First-principles data

formula & space group & method & density of states N(E) averaged over approximately E$_F$ ± 0.2 eV [states/eV per atom] \\
\hline
Pt$_4$Pd$_2$GeSi$_2$ & #71 & DFT-PBEsol & 0.283 \\